Calculated properties

A surface O atom (bonded to 2 Ru, and to Si of the adsorbate; 0.6 Å above the adsorbate-free surface's top heavy atom) beside reacted SiCl4 (split into Cl2Si (on O and Ru) and 2 × Cl (on Ru)) on (2×2)-O/Ru(0001) (0.25 ML, hcp hollow) (coverage 0.99 per nm²) was studied in r2SCAN+rVV10 (remark: other products may be lower), where its shortest bond length O-Ru equals 2.14 Å, its longest bond length O-Ru equals 2.34 Å and its bond length O-Si (to the adsorbate) equals 1.65 Å.